Within DFT-r2SCAN, an O atom (bonded to 1 In, 1 Ga and 1 Zn; 3.10 Å from the defect) at an O vacancy (charge 0; the missing O was bonded to 2 In and 2 Ga; nearest metals Ga at 1.7 Å, In at 1.8 Å, In at 2.4 Å, Ga at 2.5 Å and In at 3.3 Å) in reduced-density amorphous InGaZnO4 (ρ = 5.53 g cm⁻³) (remark: such values missed their lab check; a learned potential made the glass) is found to have a quadrupole coupling C_Q of ¹⁷O of -4.87 MHz and a field-gradient asymmetry η of 0.88.
Within DFT-r2SCAN, an O atom (bonded to 3 In and 1 Zn at 2.06 to 2.33 Å) in non-crystalline In–Ga–Zn oxide with [In]:[Ga]:[Zn] = 4:1:1 (defect-free, quenched sample 2) (remark: such values missed their lab check; a learned potential made the glass) is found to have a quadrupole coupling C_Q of ¹⁷O of 2.46 MHz and a field-gradient asymmetry η of 0.24.
An O atom (bonded to 3 In and 1 Ga; 3.33 Å from the defect) at interstitial H (charge -1; as a hydroxyl; nearest metals Ga at 2.5 Å, Ga at 2.6 Å, In at 2.8 Å, Ga at 3.1 Å and Ga at 3.1 Å) in amorphous In-Ga-Zn oxide (In:Ga:Zn = 2:1:1) was studied in LAK on r2SCAN geometries (remark: such values missed their lab check; a learned potential made the glass; it may ionize in a larger cell; metals trap two of the electrons, and in HSE06 such forms are almost never as stable as charge +1; includes a lasting rearrangement of the glass), where its quadrupole coupling C_Q of ¹⁷O equals 1.56 MHz.
An O atom (bonded to 1 In and 3 Zn; 2.65 Å from the defect) at interstitial H (charge -1; as a hydroxyl; nearest metals Ga at 2.5 Å, Zn at 2.6 Å, Zn at 2.6 Å, In at 2.6 Å and Zn at 2.7 Å) in non-crystalline In–Ga–Zn oxide with [In]:[Ga]:[Zn] = 1:1:4 was studied in DFT-r2SCAN (remark: such values missed their lab check; a learned potential made the glass; it may ionize in a larger cell; metals trap two of the electrons, and in HSE06 such forms are almost never as stable as charge +1), where its quadrupole coupling C_Q of ¹⁷O equals 1.96 MHz and its field-gradient asymmetry η equals 0.02.